DFT results

## SrCd₃Ga₂ (space group P6/mmm), same cell size and shape as SrAg₃Ga₂
AM05 results
density of states within about 0.2 eV of the Fermi energy: 0.283 states/eV per atom

## ZrAl3-type Pd3In (space group I4/mmm), +1% uniaxial strain along [001]
DFT (PBEsol) results
strain energy Es: 0.302 meV/atom
uniaxial stress (+ tensile, − compressive): 0.681 GPa

## SrIrRhO₆ (space group P312)
hybrid DFT (HSE06) results
magnetic moment per atom: 0.2 μB/atom

## Pd5Ag (space group C2/m), +2% biaxial strain in the (001) plane
DFT (r2SCAN) results
density of states within about 0.2 eV of the Fermi energy: 1.631 states/eV per atom
average in-plane stress (tensile positive): 4.662 GPa

## Ta₂In₂C (space group R-3m)
DFT (PBEsol) results
formation energy per atom: -0.4 eV atom⁻¹

## Ba₂SiSe₂S₂ (space group P2₁/m)
hybrid DFT (HSE06) results
length of lattice vector a: 6.711 Å
unit-cell parameter b: 7.045 Å
lattice parameter c: 9.091 Å
D_calc: 4.286 g/cm3
average nearest-neighbor distance: 2.462 Å
β (conventional cell): 108.9 degrees

## MgSnZn₂O₄ (space group Pmm2)
WC results
electron effective mass: 0.53 m_e

## VB3 (space group R-3m)
DFT (PBEsol) results
formation energy per atom: -0.5 eV atom⁻¹

## PbCrF6 (space group R-3m)
hybrid DFT (HSE06) results
remark: doubtful: the cells may be in different spin or electronic states, so their differences needn't come from the stated change
largest on-site spin moment: 2.027 μ_B

## Co4NiCu3 (space group R-3m)
EAM (force field) results
bulk elastic modulus: 158 GPa

## In2Al3P5 (space group R3m), +1% biaxial strain in the (0001) plane
DFT (LDA) results
harmonic average of the effective mass of holes over crystal directions: 0.274 m_e

## Fe₅BGe₂ (space group I4/mcm)
DFT (PBEsol) results
cell volume per atom: 11 A^3/atom